- Ca$_2$Pd$_3$Cu [R$\bar{3}$m]: r²SCAN E$_{form}$ -0.63 eV per atom
- Bi7RhSb24Se48 [Cm]: r²SCAN+rVV10 cell volume per atom 28.3 Å³ per atom
- PrBi7Sn6O24 [P1]: r²SCAN (remark: 4f moments left out) net magnetization 0.00 μB per atom
- K$_2$Ag$_2$ZrSe$_4$ [C222]: r²SCAN+rVV10 cell volume per atom 28.3 Å³ per atom
- Mg2VN3 [Cmc21]: r²SCAN (remark: no self-trapped carrier was found) energy gain upon hole self-trapping 0.00 eV
- orthorhombic distrontium silicide [Pnma]: HSE06 net magnetization 0.00 μB per atom
- Mg5NbRh6 [Cmmm], (001) surface: r²SCAN surface energy σ 1.82 J m⁻²
- B33 ZrAl (112) surface: r²SCAN surface energy σ 1.89 J m⁻²